Computed values

crystal	symmetry	case	experimental value	functional	calculated bandgap energy [eV]
monoclinic Pb$_{5}$HgTe$_{6}$	C2/m, #12	-	-	SCAN	0.00
rhombohedral Cs$_{3}$Rb$_{2}$CuSb$_{2}$	R$\bar{3}$m, #166	-	-	GLLB-SC	2.77
orthorhombic ordered In$_{0.25}$Ga$_{0.5}$Al$_{0.25}$As	Pmm2, #25	under biaxial strain of +0.8% in the (001) plane	-	HSE06 hybrid DFT	1.22
monoclinic Ba$_{2}$SrPbSe$_{4}$	P2/m, #10	under biaxial strain of +1.5% in the (001) plane	-	evGW0@r2SCAN	3.16
rhombohedral Ga$_{3}$C	R$\bar{3}$m, #166	constrained to the Al$_{3}$C lattice	-	DFT (PBEsol)	0.00
rhombohedral RaAl$_{2}$Br$_{6}$	R3, #146	-	-	HSEsol	4.24
Sr2CuAl	R3m	-	-	HSE06 hybrid DFT	0.00
cubic ReCu$_{4}$In	F$\bar{4}$3m, #216	constrained to the MnCu$_{4}$In lattice	-	GAM	0.00
tetragonal YSeF	P4/nmm, #129	-	-	B3LYP	2.58
rhombohedral AuZn$_{2}$Ga	R3m, #160	-	-	HSE06 hybrid DFT	0.00
rhombohedral BaCa$_{2}$Ta$_{2}$O$_{8}$	R3m, #160	-	-	r2SCAN+D3(BJ)	4.73
WCu4	I4/m	-	-	HSE06 hybrid DFT	0.00
tetragonal Hf$_{2}$ZrRh	P4/mmm, #123	-0.8% [110] uniaxial strain	-	HSEsol+SOC	0.00
hexagonal TiCu$_{2}$Ga	P6$_{3}$/mmc, #194	-	-	HSE06 hybrid DFT	0.00
orthorhombic Sc$_{2}$ZrN$_{3}$	Immm, #71	-1.5% axial strain along [010] at fixed cross-section	-	MN15-L	0.00
trigonal RuCu$_{3}$Ni$_{2}$	P3m1, #156	-	-	HSE06 hybrid DFT	0.00
RhAg	P-3m1	on the lattice of RhPd	-	r2SCAN meta-GGA	0.00
monoclinic PbGe$_{2}$	Cm, #8	-	-	DFT-LDA	0.00
scheelite-type SrMoO$_{4}$	I4$_{1}$/a, #88	under biaxial strain of +1.5% in the (001) plane, other dimensions fixed	-	TASK	4.64
trigonal HfZr$_{2}$SSe$_{5}$	P3m1, #156	-	-	HSE06+D3(BJ)	0.96
monoclinic AuIn$_{2}$	C2/c, #15	-	AuIn2 (Fm-3m): band gap = 0 eV (a metal, no gap)	HSE03	0.00
Ti2AlC	R-3m	-	Ti2AlC (MAX phase): band gap = 0 eV (metallic, no gap)	AM05	0.00
orthorhombic Ta$_{4}$Nb$_{4}$CoRu	Cmmm, #65	-	-	DFT-LDA	0.00
rutile-type ZrO$_{2}$	-	under biaxial strain of +1% in the (001) plane	unstrained ZrO2 (phase not stated): band gap = 5.6 eV	r2SCAN meta-GGA	4.07